DFT results

monoclinic Cd5ZnS4TeSe [Pm] / vdW-DF / mixing energy relative to Cd5ZnS4Se2 and Cd5ZnS4Te2 in the Pmm2 structure: 0.475 meV atom⁻¹